Relaxed structures from a DFT study of the reaction Ru(dmbd)(CO)3* + O* → Ru(CH3C(CH)C(CH2)CH3)(CO)3* + OH* on Ru(10-15) precovered with 5.9 O per nm²

They can include metastable forms and reference structures, such as a clean host or a free molecule. Learned potentials proposed many of the starting structures, and made any amorphous part.

A slab (O10Ru100), relaxed in rev-vdW-DF2 with the first 50 atoms held:
110
Lattice="14.2115 0 0 -6.4626 11.9131 0 0 0 25" pbc="T T F"
Ru 7.378 0.919 6
Ru 6.086 3.301 6
Ru 4.793 5.684 6
Ru 3.501 8.067 6
Ru 2.208 10.449 6
Ru 0.273 0.148 6.134
Ru -1.02 2.53 6.134
Ru -2.312 4.913 6.134
Ru -3.605 7.296 6.134
Ru -4.897 9.678 6.134
Ru 4.793 1.058 6.803
Ru 3.501 3.441 6.803
Ru 2.208 5.824 6.803
Ru 0.916 8.206 6.803
Ru -0.377 10.589 6.803
Ru 11.899 0.287 6.937
Ru 10.607 2.67 6.937
Ru 9.314 5.053 6.937
Ru 8.022 7.435 6.937
Ru 6.729 9.818 6.937
Ru 2.208 1.198 7.607
Ru 0.916 3.581 7.607
Ru -0.377 5.963 7.607
Ru -1.669 8.346 7.607
Ru -2.962 10.729 7.607
Ru 9.314 0.427 7.741
Ru 8.022 2.81 7.741
Ru 6.729 5.192 7.741
Ru 5.437 7.575 7.741
Ru 4.144 9.957 7.741
Ru -0.377 1.338 8.411
Ru -1.669 3.72 8.411
Ru -2.962 6.103 8.411
Ru -4.254 8.485 8.411
Ru -5.547 10.868 8.411
Ru 6.729 0.567 8.544
Ru 5.437 2.949 8.544
Ru 4.144 5.332 8.544
Ru 2.852 7.714 8.544
Ru 1.559 10.097 8.544
Ru 11.25 1.477 9.214
Ru 9.957 3.86 9.214
Ru 8.665 6.242 9.214
Ru 7.372 8.625 9.214
Ru 6.08 11.008 9.214
Ru 4.144 0.706 9.348
Ru 2.852 3.089 9.348
Ru 1.559 5.471 9.348
Ru 0.267 7.854 9.348
Ru -1.026 10.237 9.348
Ru 8.659 1.622 9.994
Ru 7.37 3.991 9.995
Ru 6.104 6.392 10.015
Ru 4.799 8.769 10.013
Ru 3.505 11.162 10.013
Ru 1.554 0.848 10.103
Ru -1.004 5.615 10.139
Ru -2.305 8.007 10.132
Ru -3.594 10.378 10.121
Ru 0.293 3.22 10.158
Ru 6.054 1.749 10.834
Ru 4.766 4.139 10.815
Ru 3.499 6.531 10.781
Ru 2.204 8.895 10.796
Ru 0.894 11.279 10.816
Ru 13.147 0.971 10.934
Ru 11.881 3.381 10.926
Ru 10.601 5.745 10.935
Ru 9.282 8.112 10.925
Ru 8.008 10.497 10.923
Ru 3.521 1.911 11.631
Ru 0.897 6.647 11.649
Ru -0.416 9.036 11.606
Ru -1.662 11.392 11.614
Ru 2.183 4.294 11.656
Ru 6.708 8.281 11.731
Ru 5.393 10.632 11.74
Ru 10.64 1.091 11.774
Ru 9.357 3.53 11.828
Ru 8.023 5.953 11.786
Ru -4.268 11.516 12.332
Ru 0.887 2.004 12.436
Ru -0.306 4.43 12.382
Ru -1.608 6.849 12.359
Ru -2.956 9.243 12.362
Ru 7.96 1.2 12.517
Ru 6.65 3.64 12.513
Ru 5.358 6.056 12.47
Ru 4.094 8.391 12.476
Ru 2.832 10.752 12.452
Ru 8.649 9.402 13.117
Ru 7.339 11.559 13.145
O 9.596 2.018 13.223
Ru 12.578 2.213 13.15
O 8.231 4.552 13.213
Ru 11.36 4.618 13.163
Ru 2.904 6.219 13.225
Ru 10.03 7 13.166
O 2.554 1.289 13.276
Ru 4.187 3.922 13.314
Ru 1.614 8.523 13.298
Ru 5.554 1.422 13.387
Ru 0.295 10.99 13.373
O -0.104 1.319 14.097
O -1.209 3.933 14.092
O -2.52 6.375 14.069
O -3.932 8.805 14.06
O 4.695 2.74 14.61
O 0.845 9.532 14.607
O 6.082 0.21 14.755
